## CaTiN2 (calcium titanium nitride) (space group P4/nmm, No. 129)
DFT-HSE06 results
calculated min. direct gap: 1.93 eV